First-principles data

Calculations on ScTi<sub>4</sub>P<sub>5</sub> (space group P6<sub>3</sub>/mmc, hexagonal) with r²SCAN+rVV10 yield a density of 4.07 g/cm³, an energy above competing phases of 22 meV/atom, a cohesive energy of 5.55 eV/atom and a states at Fermi level of 0.34 per eV per atom. With DFT (r2SCAN), we obtain for orthorhombic Al$_{8}$Fe$_{2}$Mn$_{2}$Y (space group Fmmm) a density of 4.46 g/cm³, an energy above competing phases of 2 meV/atom, a cohesive energy of 4.11 eV/atom and a states at Fermi level of 0.29 per eV per atom. Calculations on Ru<sub>3</sub>Ge<sub>2</sub> (space group P2<sub>1</sub>/m, monoclinic) with DFT (r2SCAN) yield a density of 10.85 g/cm³, an energy above competing phases of 88 meV/atom, a cohesive energy of 5.46 eV/atom and a states at Fermi level of 0.53 per eV per atom. Calculations on SrFe<sub>2</sub>SiO<sub>5</sub> (space group P2<sub>1</sub>/c, monoclinic) with r²SCAN+U yield a density of 4.13 g/cm³ and an energy above competing phases of 31 meV/atom. Calculations on SrSn<sub>2</sub>O<sub>5</sub> (space group C2/c, monoclinic) with DFT (r2SCAN) yield a density of 5.72 g/cm³, an energy above competing phases of 102 meV/atom and a cohesive energy of 4.97 eV/atom. Calculations on Au<sub>2</sub>Hf<sub>2</sub>O<sub>5</sub> (space group P4/mbm, tetragonal) with DFT (r2SCAN) yield a density of 11.26 g/cm³, an energy above competing phases of 280 meV/atom and a cohesive energy of 6.03 eV/atom. Calculations on BiSc<sub>3</sub>Te<sub>6</sub> (space group Fdd2, orthorhombic) with r²SCAN+rVV10 yield a density of 5.86 g/cm³, an energy above competing phases of 26 meV/atom and a cohesive energy of 4.14 eV/atom. Calculations on Lu<sub>2</sub>RuO<sub>5</sub> (space group P4<sub>2</sub>/m, tetragonal) with DFT (r2SCAN) yield a density of 8.81 g/cm³, an energy above competing phases of 81 meV/atom and a cohesive energy of 6.43 eV/atom. With r²SCAN+rVV10, we obtain for GaAsO<sub>3</sub> (space group R-3, rhombohedral) a density of 4.90 g/cm³ and a cohesive energy of 4.62 eV/atom. Calculations on LiY<sub>2</sub>ZrON<sub>3</sub> (space group R3m, rhombohedral) with r²SCAN+rVV10 yield a density of 5.21 g/cm³, an energy above competing phases of 40 meV/atom and a cohesive energy of 6.38 eV/atom. With r²SCAN+U, we obtain for Cu1 Mg1 O2 (space group C2/m) a density of 5.13 g/cm³ and an energy above competing phases of 28 meV/atom. With DFT (r2SCAN), we obtain for SrZn<sub>2</sub>MoN<sub>4</sub> (space group Ama2, orthorhombic) a density of 5.41 g/cm³, an energy above competing phases of 27 meV/atom and a cohesive energy of 4.28 eV/atom.